Computed values

monoclinic SnAg2Sb (space group C2/m, monoclinic) / r²SCAN / width of hyperbolic range 0.00 eV / mean interband ε2 from 800 to 2500 nm 48
Sr2In3Bi3 (space group Pmmm) / r2SCAN+rVV10 / width of hyperbolic range 0.00 eV / mean interband ε2 from 800 to 2500 nm 57
NbW2Mo3 (space group Imma) / r²SCAN / width of hyperbolic range 0.00 eV / mean interband ε2 from 800 to 2500 nm 29
orthorhombic PtPd5 (space group Cmmm, orthorhombic) / r²SCAN / width of hyperbolic range 0.00 eV / mean interband ε2 from 800 to 2500 nm 46
tetragonal Ga8PtMg2 (space group P4/mmm, tetragonal) / r²SCAN / width of hyperbolic range 0.00 eV / mean interband ε2 from 800 to 2500 nm 77
tetragonal Cu4Mg8La (space group I4/mmm, tetragonal) / r²SCAN / width of hyperbolic range 0.00 eV / mean interband ε2 from 800 to 2500 nm 52
tetragonal Cu2Ge (space group P4/nmm, tetragonal) / r²SCAN / width of hyperbolic range 0.00 eV / mean interband ε2 from 800 to 2500 nm 32
monoclinic Ga5Pd2Mg4 (space group P2/m, monoclinic) / r²SCAN / width of hyperbolic range 0.00 eV / mean interband ε2 from 800 to 2500 nm 72
hexagonal PdGe (palladium monogermanide) (space group P63/mmc, hexagonal) / r²SCAN / width of hyperbolic range 0.00 eV / mean interband ε2 from 800 to 2500 nm 26
orthorhombic Sn4Zn4Sr3 (space group Immm, orthorhombic) / r²SCAN / width of hyperbolic range 0.05 eV / mean interband ε2 from 800 to 2500 nm 24
hexagonal AlMg14Si (space group P-6m2, hexagonal) / r²SCAN / width of hyperbolic range 0.00 eV / mean interband ε2 from 800 to 2500 nm 82
orthorhombic Ga5Pd5La2 (space group Pmmm, orthorhombic) / r²SCAN / width of hyperbolic range 0.00 eV / mean interband ε2 from 800 to 2500 nm 39
tetragonal Pd2Hf2Mg (space group P4/mbm, tetragonal) / r²SCAN / width of hyperbolic range 0.00 eV / mean interband ε2 from 800 to 2500 nm 45
Sc8As3PSe4 (space group R-3m) / r²SCAN / width of hyperbolic range 0.00 eV / mean interband ε2 from 800 to 2500 nm 4.2
monoclinic Ga8Ag2Pd3 (space group P2/m, monoclinic) / r²SCAN / width of hyperbolic range 0.00 eV / mean interband ε2 from 800 to 2500 nm 55
tetragonal In5LaSr4 (space group P4/mmm, tetragonal) / r²SCAN / width of hyperbolic range 0.00 eV / mean interband ε2 from 800 to 2500 nm 24
IrCu3Zn4 (space group Pmma) / r²SCAN / width of hyperbolic range 0.00 eV / mean interband ε2 from 800 to 2500 nm 43
orthorhombic Pd3Ge (space group Cmcm, orthorhombic) / r²SCAN / width of hyperbolic range 0.00 eV / mean interband ε2 from 800 to 2500 nm 31
monoclinic Au2Cu2Ge (space group C2/m, monoclinic) / r²SCAN / width of hyperbolic range 0.00 eV / mean interband ε2 from 800 to 2500 nm 34
monoclinic BaSbP (space group P21/m, monoclinic) / r2SCAN+rVV10 / width of hyperbolic range 0.22 eV / mean interband ε2 from 800 to 2500 nm 16
monoclinic Sc6CN2S3 (space group C2/m, monoclinic) / r²SCAN / width of hyperbolic range 0.27 eV / mean interband ε2 from 800 to 2500 nm 0.67
Ca8Mg2Al (space group Imm2) / r²SCAN / width of hyperbolic range 0.00 eV / mean interband ε2 from 800 to 2500 nm 35
rhombohedral Rh4HfMgSc2 (space group R-3m, rhombohedral) / r²SCAN / width of hyperbolic range 0.00 eV / mean interband ε2 from 800 to 2500 nm 43
orthorhombic Ga4RhSr (space group Cmcm, orthorhombic) / r²SCAN / width of hyperbolic range 0.00 eV / mean interband ε2 from 800 to 2500 nm 53